Computed values

| Formula | Space group | Case | Method | Result |
|---|---|---|---|---|
| ScTiP | P4/nmm, tetragonal | (001) surface plane, 14.1 Å thin film | PBEsol | density of states within about 0.2 eV of the Fermi level 0.799 states/eV per atom |
| bcc vanadium | - | - | r²SCAN | density of states within about 0.2 eV of the Fermi level 1.695 states/eV per atom; mean Fermi velocity 4.110 10⁵ m/s |
| La3Pt3P2 | Cmcm, orthorhombic | (010) surface plane, 11.0 Å thin film | HSE06 | density of states within about 0.2 eV of the Fermi level 0.330 states/eV per atom |
| TaCoNiSi3 | R3m, rhombohedral | (11-20) surface plane, 5.8 Å thin film | r²SCAN | density of states within about 0.2 eV of the Fermi level 0.377 states/eV per atom |